Crystal  System  Functional  Remark  Standard Gibbs energy difference (products − reactants) at 25 °C [kJ mol⁻¹]
aqueous conversion of [La(C6H5O2)(H2O)8]²⁺ (tricapped trigonal prismatic, singlet, ligand bound by 1 phenolic O, protonated at phenolic O) to [La(C6H5O2)(H2O)6]²⁺ (dodecahedral, singlet, ligand bound by 1 phenolic O and 1 phenolic OH, protonated at coordinated phenolic O)  balanced by liquid water; ligand, in any protonation state: catecholate  LC-ωPBE-D3(BJ)/SMD//B3LYP-D4 with no outer waters  not checked against measurements  -29.8
aqueous conversion of [La(C10H12N2O8)(H2O)3]⁻ (roughly capped square antiprismatic, singlet, ligand bound by 2 amine N and 4 carboxyl O) to [La(C10H12N2O8)(H2O)]⁻ (pentagonal bipyramidal, singlet, ligand bound by 2 amine N and 4 carboxyl O)  balanced by liquid water; ligand, in any protonation state: ethylenediaminetetraacetate  ωB97M-V/SMD//B3LYP-D4 with no outer waters  not checked against measurements  -11.2